First-principles data

formula	symmetry	system	theory	remark	result
PdAuZn	I4mm	+0.75% biaxial strain in the (001) plane	HSE06	-	frequency of the lowest Γ-point optical mode (negative values denote imaginary frequencies) 100.9 1/cm
SnPbSi6	P-42m	-	PET-OMAD-S (machine-learned potential)	-	cell volume per atom 23.7 Å³/atom
PtAl4Si	P4/mmm	-	rev-vdW-DF2	-	heat of formation -0.47 eV atom⁻¹
ordered Sn0.125Si0.875	P-4m2	under biaxial strain of -1.2% in the (001) plane	r²SCAN	-	cell volume per atom 21.4 Å³/atom
HfS	I41md	-	LDA	-	relative energy vs. the P-6m2 polymorph 19.19 meV per atom
Hf4CuGeC2	P-6m2	-	PBEsol	without LO-TO splitting	maximum zone-center phonon frequency (no LO-TO splitting) 581 1/cm
SrAuSi3	Fmm2	-	HSE06	-	average DOS within approximately ±0.4 eV of the Fermi level 0.200 states/eV per atom
Rb4RhO4	C2/m	-	PBEsol	-	Voigt–Reuss–Hill shear modulus 14.59 GPa; E_VRH 37.46 GPa; largest local magnetic moment (spin contribution) 1.361 μ_B; Hill-averaged Poisson ratio 0.284; polycrystalline longitudinal sound velocity 3.272 km/s; polycrystalline shear wave velocity 1.797 km/s